DFT results

Crystal & Space group & Functional & Result \\
\hline
triclinic ZnGa2SSe3 & P1, No. 1 & DFT (PBEsol) & average electron effective mass 0.15 mₑ \\
tetragonal Ca2PtIn & P4/mmm, No. 123 & TPSS & electronic density of states near the Fermi level (within about 0.2 eV) 0.497 states/eV per atom \\